DFT results

monoclinic ZrO2 (space group #14), Co atom occupying a Zr lattice site, charge +1, spin 2, about C1 symmetry, nucleus: O with 1 Co at 1.94 Å and 3 Zr at 2.23 to 2.35 Å, 1.94 Å from the atom with the most spin by r2SCAN on HSE06 geometries (remark: a lower, rearranged state exists; the ground state is unsure) => electric quadrupole interaction constant eQV_zz/h of O-17 -4.41 MHz, Voronoi atomic spin population ρ 0.065 electrons
monoclinic HfO2, O–Sn defect pair (O_i–Sn_Hf), charge +1, spin 1/2, about C1 symmetry, nucleus: O with 3 Hf at 2.07 to 2.13 Å and 1 O at 2.18 Å, 2.18 Å from the atom with the most spin by r2SCAN on HSE06 geometries => electric quadrupole interaction constant eQV_zz/h of O-17 -2.40 MHz, Voronoi atomic spin population ρ 0.218 electrons
ordered Hf0.5Zr0.5O2 (space group #7), vacancy–La defect pair (V_O–La_Hf), polar orthorhombic phase, Hf and Zr in alternate (001) planes, charge 0, spin 1/2, on the O site with 2 Hf and 1 Zr at a mean 2.11 Å, about C1 symmetry, nucleus: O with 2 Hf at 2.08 to 2.33 Å and 2 Zr at 2.17 to 2.23 Å, 2.23 Å from the atom with the most spin by PBEsol on HSE06 geometries (remark: the sign means little, as η is near 1) => electric quadrupole interaction constant eQV_zz/h of O-17 -0.93 MHz
sapphire (Al2O3), Y–C defect pair (Y_Al–C_Al), charge 0, spin 1/2, about C1 symmetry, nucleus: O with 1 C at 1.38 Å, 2 Al at 1.94 to 2.17 Å and 1 Y at 2.29 Å, 1.38 Å from the atom with the most spin by r2SCAN on HSE06 geometries => electric quadrupole interaction constant eQV_zz/h of O-17 -9.20 MHz, Voronoi atomic spin population ρ 0.071 electrons